{"compound": "SrScAgTe3", "space_group": "P21/m", "method": "WC", "electron effective mass [m_e]": 0.44}
{"compound": "Co2O3 (cobalt(III) oxide)", "space_group": "Cmcm", "method": "DFT-PBEsol", "remark": "not the ground state", "magnetic moment [μB per atom]": 0.66}
{"compound": "Nb5Se4", "space_group": "I4/m", "system": "+0.75% [100] uniaxial strain", "method": "DFT-r2SCAN", "average volume per atom [Å³ per atom]": 19.0}
{"compound": "ordered Sr0.5Ca0.5AgAs0.5P0.5", "space_group": "P-3m1", "system": "(0001) in-plane biaxial strain of +1.5%", "method": "DFT-r2SCAN", "E_strain [meV per atom]": 5.354, "mean biaxial stress (tension positive) [GPa]": 2.487}
{"compound": "ordered BeHg3S2.5Se1.5", "space_group": "P3m1", "method": "DFT-r2SCAN", "density ρ [g cm⁻³]": 6.937, "mean nearest-neighbour (NN) spacing [Å]": 2.401, "lattice constant a [Å]": 4.048, "lattice constant c [Å]": 27.30, "avg. NN distance at the Be site (4 neighbors) [Å]": 2.320}
{"compound": "Au3Ag6In2", "space_group": "C2/m", "method": "DFT-PBEsol", "incompressibility [GPa]": 122}
{"compound": "Ni7Au2", "space_group": "P-62m", "method": "WC", "magnetic moment [μB per atom]": 0.46}
{"compound": "Li4OBr2", "space_group": "I4/mmm", "system": "(110) in-plane biaxial strain of +2%", "method": "DFT-r2SCAN", "electron effective mass [m_e]": 0.45}
{"compound": "Cs2NiTeO6", "space_group": "P-3m1", "method": "DFT-PBEsol", "G_H [GPa]": 16.86, "isotropic Young's modulus in the Voigt–Reuss–Hill (VRH) scheme [GPa]": 43.71, "C11 [GPa]": 43.73, "C12 [GPa]": 19.63, "C13 [GPa]": 7.75}
{"compound": "VSi", "space_group": "P213", "method": "PBEsol+DMFT", "maximum PM-phase persistent d-shell moment [Bohr magnetons]": 0.151, "maximum equal-time d-shell moment [Bohr magnetons]": 1.869, "quasiparticle mass renormalisation": 1.246}
{"compound": "ordered In0.4Al0.6P0.2As0.8", "space_group": "Imm2", "system": "(001) in-plane biaxial strain of +1%", "method": "DFT-PBEsol", "calculated energy gap [eV]": 0.97}
{"compound": "Co4Pt5Cu", "space_group": "P4/mmm", "system": "+3% biaxial strain in the (001) plane, other dimensions held", "method": "DFT-HSE06", "electronic DOS in a window of about ±0.2 eV centered on the Fermi energy [states/eV per atom]": 0.379, "spin polarization near E_F [%]": -39.22, "largest atomic spin magnetic moment [Bohr magnetons]": 2.444}
{"compound": "TiFeGa", "space_group": "I4mm", "system": "using the VFeGa cell parameters", "method": "DFT-PBEsol", "C13 [GPa]": 212.9, "C33 [GPa]": 258.4, "C44 [GPa]": 83.22, "Voigt-Reuss-Hill Poisson ratio ν_VRH": 0.360, "longitudinal wave velocity of the polycrystalline aggregate [km s⁻¹]": 6.479, "shear sound speed (polycrystalline) [km s⁻¹]": 3.028}
{"compound": "ordered Mg0.8Cd0.2Se0.4Te0.6", "space_group": "R3m", "method": "PET-OMat-S (machine-learned potential)", "E_f [eV per atom]": -0.90}
{"compound": "Pt5Cu", "space_group": "Cmmm", "system": "using the Pt5Au cell parameters", "method": "WC", "electronic DOS in a window of about ±0.2 eV centered on the Fermi energy [states/eV per atom]": 1.132}
{"compound": "LuCuNiGe2", "space_group": "I-4m2", "method": "DFT-PBEsol", "power reflection coefficient at 589 nm [%]": 44.90, "n(589 nm)": 2.772, "optical extinction coefficient at a wavelength of 589 nm": 2.428, "n(193 nm)": 1.608, "optical extinction coefficient at a wavelength of 193 nm": 2.392}